DFT results

adsorbate-free β-Ga2O3(010), ligand transfer O* + BF3 → O-BF2* + F*, which hands F to a top Ga atom (originally bonded to 3 O), periodic surface cell, 1.37 nm² in area by r²SCAN+rVV10 (remark: the surface is metastable, as it has a lower form) → new fluorine–gallium bond length in the product 1.74 Å, new boron–oxygen bond length in the product 1.45 Å